Simulation summary

vdW-DF-C09 gives a (100)-oriented tetragonal RhLaGe₃ surface in I4mm, no. 107 (4.4-Å-thick slab) a mean density of states in a window of roughly ±0.2 eV centred on EF of 0.705 states/eV per atom.